C4H2ClF6N3O (P-1) was studied in HSE06 hybrid DFT, where its calculated direct gap E_g^dir equals 4.46 eV and its calculated electronic band gap E_g with SOC included equals 4.46 eV.
Ra2CuCl6 (P21/c) was studied in r2SCAN+rVV10, where its effective mass of holes in the b direction equals 11 m_e, its hole effective mass at 8° from the normal to the ab plane equals 15 m_e and its hole band mass in a direction inclined at 8° to [100] equals 17 m_e.
Within r2SCAN meta-GGA, Cr3Rh3Ir2 (Immm) is found to have a real part of the dielectric function at 633 nm of -8.1 and an ε_2 at 633 nm of 35.
Within r2SCAN meta-GGA, Fe4NiIr2 (C2/c) is found to have a Fermi-level density of states g(E_F) in the presence of SOC of 0.79 per eV per atom and a cohesive energy per atom with spin-orbit coupling (SOC) of 5.13 eV per atom.
Within r2SCAN meta-GGA, SrNi3Ir2 (Cmcm) is found to have a Drude plasma frequency of 3.73 eV, a v_F,rms of 3.13 ×10⁵ m/s, a product of electrical resistivity ρ and carrier mean free path λ of 13.2 ×10⁻¹⁶ Ω m², a smallest intraband plasma frequency of 1.72 eV, a plasma frequency along the direction where it is highest of 5.46 eV and a ρ × λ (best axis) of 7.20 ×10⁻¹⁶ Ω m².
C21H15FO2 (P21) was studied in r2SCAN+rVV10, where its conduction-band density-of-states effective mass equals 9.9 m_e, its 300 K effective density of conduction-band states N_C equals 7.8e+20 cm⁻³, its energy separation between the two lowest conduction bands equals 0.00 eV, its hole mass equals 13 m_e, its density of states effective mass of holes equals 14 m_e and its hole effective density of states (Nv) at room temperature equals 1.3e+21 cm⁻³.
Within r2SCAN+rVV10, Mn2TaSe6 (C2/m) is found to have a manganese 3d density of states at the Fermi energy per eV per manganese atom of 0.32, a tantalum 5d density of states at the Fermi energy per eV per tantalum atom of 0.57 and a selenium 4p density of states at the Fermi energy per eV per selenium atom of 0.26.
Ti3WN4 (Pm-3m) was studied in r2SCAN meta-GGA, where its unscreened plasma energy of the conduction electrons equals 8.43 eV, its lowest plasmon energy equals 16.20 eV, its −Re(ε)/Im(ε) at a wavelength of 633 nm equals 4.1, its fraction of incident sunlight absorbed by an opaque specimen equals 16 %, its T_vis of a 10 nm film equals 52 % and its average interband dielectric loss factor ε″ over the 800–2500 nm band equals 19.